We ran rev-vdW-DF2 on an ordered monolayer of the phosphonic acid C11H25O4P (R-PO(OH)2 → RPO3H* + H*, R = 11-hydroxyundecyl, H* on a surface anion) on bare (1̄11) surface of the monoclinic polymorph of HfO₂ (coverage 2.29 molecules nm⁻², 1 per surface cell) (remark: this kind of calculation missed its lab check; protons moved, so the layer isn't quite the equation's product) and found that its film thickness from the topmost atom of the uncoated substrate to the topmost atom of the monolayer, ignoring hydrogen is 8.2 Å.

We ran rev-vdW-DF2 on an ordered monolayer of the alcohol C18H38O (R-OH → RO* + ½ H2, R = octadecyl) on clean Mo(110) (coverage 4.77 molecules nm⁻², 1 per surface cell) (remark: this kind of calculation missed its lab check) and found that its film thickness from the topmost atom of the uncoated substrate to the topmost atom of the monolayer, ignoring hydrogen is 20.7 Å.

We ran rev-vdW-DF2 on an ordered monolayer of the alkyne C6H10 (R-C≡CH → RCC* + ½ H2, R = butyl) on bare Cu(111) (5.21 molecules per nm², 2 per cell) (remark: this kind of calculation missed its lab check) and found that its film thickness from the topmost atom of the uncoated substrate to the topmost atom of the monolayer, ignoring hydrogen is 6.7 Å.

We ran rev-vdW-DF2 on an ordered monolayer of the carboxylic acid C13H26O2 (R-COOH → RCOO* + ½ H2, R = dodecyl) on bare W(110) (3.54 molecules per nm², 1 per cell) (remark: this kind of calculation missed its lab check; a carboxylate has bent over, and binds through its carbon too; a packing with broken molecules is lower, so the layer may not last) and found that its film thickness from the topmost atom of the uncoated substrate to the topmost atom of the monolayer, ignoring hydrogen is 11.4 Å.

When an ordered monolayer of the silanetriol C2H8O3Si (O-H* + R-Si(OH)3 → O-Si(OH)2R* + H2O, R = ethyl) on hydroxyl-covered (0001) plane of α-phase Al₂O₃ with 15.3 × 10¹⁴ bridging OH groups per cm² (coverage 5.11 molecules nm⁻², 1 per surface cell) is calculated with rev-vdW-DF2 (remark: this kind of calculation missed its lab check; the silanes aren't cross-linked), the film thickness from the topmost atom of the uncoated substrate to the topmost atom of the monolayer, ignoring hydrogen is 4.6 Å.